Formula & System & Functional & Remark & Result \\
\hline
otherwise clean Si(111)-2×2 with adatoms & reaction H* + H* → H2(g) (recombinative desorption) at an adatom and the nearest rest atom (Si-H and Ge-H), 1.54 nm² cell & transition-state theory on rev-vdW-DF2//r2SCAN+rVV10 & r2SCAN+rVV10 missed its lab check on barriers & log10 of the rate coefficient for crossing the barrier, in s⁻¹, at 400 °C 0.6; log10 of the rate coefficient for crossing the barrier, in s⁻¹, at 600 °C 3.6; log10 of the rate coefficient for crossing the barrier, in s⁻¹, at 800 °C 5.4; log10 of the rate coefficient for crossing the barrier, in s⁻¹, at 1000 °C 6.7 \\
otherwise H-saturated Si(111) & reaction Ge2H6(g) → Ge2H5* + H* (dissociative adsorption) at two neighbouring top atoms (bare Si and bare Si), lateral cell area of 1.15 nm² & transition-state theory on HSE06-D3(BJ)//r2SCAN+rVV10 & r2SCAN+rVV10 missed its lab check on barriers & log10 k (s⁻¹) for barrier crossing from the adsorbed state, 800 °C 11.7; log10 k (s⁻¹) for barrier crossing from the adsorbed state, 1000 °C 11.7 \\
α-cristobalite SiO2(101) surface with a single-silanol density of 4.9 nm⁻² & reaction OH* + EtSH → SEt* + H2O (surface group's replacement), lateral cell area of 1.63 nm² & transition-state theory on r2SCAN+rVV10 & not checked against measurements & log10 k (s⁻¹) for barrier crossing from the adsorbed state, 300 °C -1.5; log10 k (s⁻¹) for barrier crossing from the adsorbed state, 400 °C 0.5 \\